DFT results

Compound; Space group; Case; Theory; Remark; Result
the gas-phase abstraction Ru(cymene)(tmm) + OH → Ru(cyclo[C(C(CH3)2)CHCHC(CH3)CHCH])(tmm) + H2O; -; cymene: p-cymene, tmm: trimethylenemethane; r2SCAN-D4//ωB97X-D3(BJ); the same calculation in ωB97M-V missed its lab check on activation energies; H(TS) − H(separated reactants) at 298 K on the doublet (S = 1/2) surface -66.3 kJ/mol
the gas-phase dissociative electron attachment e⁻ + AlCl2(OMe) → AlCl2⁻ + OCH3; -; -; PBE0-D3(BJ)//ωB97X-D3(BJ); not checked against measurements; thermochemical threshold E_th(0 K) 2.30 eV
gas-phase reaction SiH2(CH3)2 → C2H6 + SiH2; -; -; r2SCAN+rVV10//PBE0-D3(BJ); not checked against measurements; reaction enthalpy at 298 K 295.0 kJ/mol
h-BN; P63/mmc; interstitial Zn; G0W0@r2SCAN + r2SCAN+rVV10 relaxation energies; "a lower state may be missing; an unsure finite-size correction; the host's gap may be too narrow; not converged with the cell's size; not checked against measurements"; (+2/+1) charge transition level above the VBM 2.56 eV